{"formula": "Be at an Ni site in a-Ni55W45", "case": "sample mean, one value per site", "xc": "PBEsol on r²SCAN geometries", "remark": "the same calculation in r2SCAN missed its lab check; a learned potential made the glass; only 2 sites gave a value; sites were chosen for an easy hop of the host's atom", "ΔQ relative to Ni self-diffusion (ΔEm − Eb, vacancy mechanism, Eb > 0 for attraction) [eV]": 0.01}